Task: estimate the r2SCAN meta-GGA result for potassium gold sulfide (KAuS) (Cmcm).
Answer: electronic permittivity by r2SCAN 4.34

Task: estimate the r2SCAN meta-GGA result for F₁₀Si₃ (P1).
Answer: electronic permittivity by r2SCAN 1.77

Task: estimate the r2SCAN meta-GGA result for lead lanthanum aluminum oxide (Pb₂LaAl₃O₈) (Pn3̄m).
Answer: electronic permittivity by r2SCAN 3.62

Task: estimate the r2SCAN meta-GGA result for rhodium oxide (Rh₂O₃) (Ia3̄).
Answer: electronic permittivity by r2SCAN 17.22